## bare C54-TiSi2(001), surface Ti atom (bonded to 7 Si, and to 5 C of the adsorbate; 0.4 Å above the adsorbate-free surface's top heavy atom) beside reacted TiCp(NMe2)3 (split into C6H18N3Ti (on Si and Ti) and C5H5 (on Ti)), coverage 0.64 per nm²
r²SCAN+rVV10 results
remark: the thin slab distorts; the surface is metastable, as it has a lower form; other products may be lower
shortest Ti–Si bond: 2.67 Å
length of the longest titanium–silicon bond: 2.99 Å
shortest Ti–C_ads bond distance: 2.34 Å
longest Ti–C(ads) bond length: 2.46 Å